## Ba2Ag3AuGa4 (P-4m2)
r²SCAN results
density of states at the Fermi energy including spin-orbit interaction: 0.57 per eV per atom

## Ti2AgC (R-3m)
r²SCAN results
imaginary part of the interband dielectric function at 0.5 eV: 57
imaginary part of the interband dielectric function at 0.75 eV: 68
imaginary part of the interband dielectric function at 1 eV: 48
imaginary part of the interband dielectric function at 1.25 eV: 29
imaginary part of the interband dielectric function at 1.5 eV: 17
imaginary part of the interband dielectric function at 2 eV: 8.0

## Ca2Au3 (Cmcm)
r²SCAN results
theoretical VBM–CBM gap: 0.0 eV

## Hf4ZnAlC2 (P-6m2)
r²SCAN results
number of electrons in occupied 2p states per C atom: 3.3
centroid of the occupied C 2p PDOS (E_F = 0): -3.42 eV

## BaCo(SeO3)2 (C2/c)
r2SCAN+U results
number of electrons in occupied 2p states per O atom: 5.0
occupied O 2p band center relative to the valence band maximum: -2.85 eV

## Ag2RhF5 (Cmcm)
r²SCAN results
conduction-band effective mass: 0.77 m₀

## SrYAlSe4 (P21/m)
r2SCAN+rVV10 results
m_e* (DOS): 0.50 m₀
N_c at 300 K: 9e+18 cm^-3
splitting between the lowest and second-lowest conduction bands: 0.94 eV
effective mass of holes: 0.66 m₀
hole density-of-states effective mass: 1.1 m₀
VB effective density of states at 300 K: 2.9e+19 cm^-3

## Ba2SrSi6 (P6/mmm)
r²SCAN results
unscreened plasma frequency: 5.04 eV
rms Fermi velocity ⟨v_F²⟩^(1/2): 6.43 ×10⁵ m/s
product of electrical resistivity ρ and carrier mean free path λ: 13.2 ×10⁻¹⁶ Ω m²
smallest principal plasma frequency: 2.88 eV
ħω_p (max): 5.82 eV
ρλ along the most favorable axis: 10.1 ×10⁻¹⁶ Ω m²